Relaxed structures from a DFT study of a free-standing (100) film of 8 cation layers cut from tetragonal (P42/nmc) Hf0.5Zr0.5O2; indexed on a 3.6 × 3.6 × 5.2 Å cell, Hf and Zr in alternate planes, at +1.5% biaxial strain, bare

They can include metastable forms, forms that only their symmetry keeps from distorting, and reference structures, such as a clean host or a free molecule. Many lattices were held, and may come from another functional. Learned potentials proposed many of the starting structures, and made any amorphous part.

A film (8 Hf, 32 O and 8 Zr atoms), relaxed in r2SCAN+rVV10:
48
Lattice="5.2582 0 0 0 7.2676 0 0 0 27.6" pbc="T T F"
O 3.065 5.472 7.004
O 0.692 1.321 7.24
O 3.178 1.928 7.686
Zr 2.176 3.857 7.698
O 0.751 5.549 7.715
Hf 2.06 7.197 7.754
Hf 4.82 1.682 8.858
O 0.635 3.438 9.101
O 3.53 7.086 9.247
O 3.299 4.077 9.34
Zr 5.018 5.415 9.45
O 0.885 0.101 9.506
O 4.121 1.968 10.895
O 1.325 5.303 10.973
Hf 2.579 3.591 11.249
Zr 2.435 7.247 11.163
O 1.566 1.867 11.291
O 3.943 5.531 11.351
Zr 5.168 1.766 12.699
O 0.867 7.188 12.707
O 3.457 0.34 12.883
O 3.769 3.57 12.932
O 1.105 3.65 12.939
Hf 0.025 5.369 12.88
O 4.333 5.746 14.618
O 4.316 1.723 14.722
O 1.679 1.822 14.693
Zr 2.656 3.59 14.67
O 1.713 5.436 14.697
Hf 2.819 0.035 14.863
O 3.948 3.792 16.245
O 1.166 0.024 16.252
Hf 0.198 1.77 16.36
Zr 0.183 5.495 16.41
O 1.304 3.575 16.562
O 3.898 0.031 16.661
Hf 2.863 3.641 18.054
O 1.765 5.562 18.059
O 4.506 2.229 18.242
O 1.907 1.668 18.305
O 4.389 5.244 18.351
Zr 3.114 7.204 18.693
Zr 0.471 2.065 19.846
O 1.926 3.722 19.827
Hf 0.613 5.385 19.811
O 4.745 0.115 19.893
O 1.958 6.851 20.291
O 4.892 3.669 20.596

A film (8 Hf, 32 O and 8 Zr atoms), relaxed in r2SCAN+rVV10:
48
Lattice="5.2582 0 0 0 7.2676 0 0 0 27.7" pbc="T T F"
O 2.808 1.962 7.003
O 0.389 6.275 7.214
Hf 1.831 0.287 7.788
O 0.505 1.87 7.8
Zr 1.928 3.546 7.765
O 2.862 5.492 7.756
Zr 4.596 5.803 8.816
O 0.247 3.993 8.946
O 3.354 0.374 9.26
O 2.99 3.254 9.442
Hf 4.748 2.025 9.522
O 0.736 0.107 9.586
O 3.761 5.503 10.906
O 0.881 2.397 11.016
O 1.222 5.369 11.221
Zr 2.3 7.202 11.169
Hf 2.428 3.774 11.389
O 3.587 1.768 11.501
O 0.583 0.188 12.444
Hf 4.969 5.614 12.681
Zr 5.22 2.065 12.903
O 3.78 3.829 13.008
O 3.134 6.774 13.002
O 1.131 3.799 13.189
O 1.483 1.666 14.513
O 4.092 1.637 14.692
O 4.738 5.96 14.699
Zr 2.651 3.4 14.797
Hf 2.903 7.119 15.02
O 2.032 5.278 15.255
O 4.284 3.697 16.2
Hf 0.186 1.691 16.312
O 1.392 0.097 16.48
Zr 0.316 5.529 16.531
O 1.731 3.071 16.684
O 4.111 7.23 16.794
O 1.879 5.36 18.114
Hf 3.123 3.442 18.179
O 4.879 2.211 18.259
O 4.52 5.093 18.44
O 2.365 1.474 18.754
Zr 3.277 6.934 18.885
Zr 0.684 1.923 19.935
O 2.107 3.597 19.901
Hf 0.783 5.182 19.912
O 5.01 7.243 19.945
O 2.226 6.46 20.486
O 5.061 3.506 20.697
